DFT (PBE) gives Mn10PdAg3 (space group P63/mmc) a net spin moment of 2.79 μ_B/atom.
DFT (PBE) predicts that BiFeLa2O6 (space group R-3) (-0.8% uniaxial strain parallel to [1-100]) has a net spin moment of 0.50 μ_B/atom.
DFT (PBE) gives Ni3PbSn (space group R-3m) a net spin moment of 0.00 μ_B/atom.
PBE+U gives AlGd2Mg2 (space group Fdd2) a net spin moment of 3.24 μ_B/atom.
DFT (PBEsol) gives Fe2MnNi3 (space group Pmmm) a net spin moment of 1.35 μ_B/atom.
PW91+U gives CrMoO6 (space group P4/mmm) a net spin moment of 0.00 μ_B/atom.
DFT-LDA predicts that B2CoNi (space group P4/mmm) has a net spin moment of 0.15 μ_B/atom.
DFT (PBE) gives BCoLaNi2 (space group Imma) a net spin moment of 0.00 μ_B/atom.
r2SCAN meta-GGA gives As2Li2NiO7 (space group Imma) a net spin moment of 0.00 μ_B/atom.
r2SCAN meta-GGA predicts that Fe2O6SrZr (space group P4/mmm) (at a pressure of 16 GPa) has a net spin moment of 0.21 μ_B/atom.
r2SCAN meta-GGA predicts that CoRu (space group P4/nmm) has a net spin moment of 1.00 μ_B/atom.
DFT (PBEsol) gives CoFe2Ni4Pd (space group Pmmm) (-2.25% strain along the [010] axis, no transverse cell relaxation) a net spin moment of 1.28 μ_B/atom.